Calculated properties

PET-OMat-S (machine-learned potential) run on (100) TiSi surface (space group Cmmm), 7.2 Å film finished: specific surface energy = 1.5 J/m^2
DFT-PBE run on Sc4AlInN6 (space group Cmmm) finished: a-axis length = 4.493 Å, lattice constant b = 13.45 Å, length of lattice vector c = 4.487 Å
DFT-PBEsol run on MoWSi4 (space group Cmmm) finished: average DOS within approximately ±0.4 eV of the Fermi level = 0.124 states/eV per atom, G_VRH = 195.6 GPa, Young's modulus E in the Hill approximation = 455.6 GPa, frequency of the highest optical mode at Γ in the computed cell = 445.9 cm⁻¹, intraband plasma frequency ω_p (isotropic average) = 2.602 eV, orientation-averaged ρλ product = 48.95 10⁻¹⁶ Ω m²
DFT (r2SCAN) run on WC (space group Immm), chlorine dopant on a carbon site, under -1.5% of biaxial strain in the (110) plane, 1 in 16 finished: substitution energy = 2.8 eV
DFT-PBE run on zinc-blende GaSb (space group F-43m), neutral antimony-on-gallium antisite defect, 32-atom cell, Ga-rich finished: formation enthalpy = 2.0 eV
DFT (r2SCAN) run on (110) WGeSi surface (space group I4mm), 11.5 Å film (remark: doubtful: it includes the strain energy of another functional's geometry) finished: specific surface energy = 2.1 J/m^2
HSE06+D3(BJ) run on Ga2AlP3 (space group P3m1), neutral fluorine at an interstitial site, 24-atom cell finished: theoretical largest E_g near the Fermi energy = 2.265 eV, theoretical electronic gap between occupied and empty levels = 0.000 eV
DFT-PBEsol run on MnFeNi6 (space group Fm-3m) finished: a-axis length = 7.001 Å, volumetric mass density = 8.962 g/cc, mean NN distance = 2.475 Å, mean Ni–neighbor distance (12 nearest neighbors) = 2.475 Å